Calculated properties

Within r2SCAN+rVV10, an antiparallel bilayer of CdI2-type CaCl2 sliding from AbC AcB to AbC BaC stacking (site order: bottom to top, uppercase = anion) is found to have a lattice constant (fixed at the lone layer's) of 4.075 Å.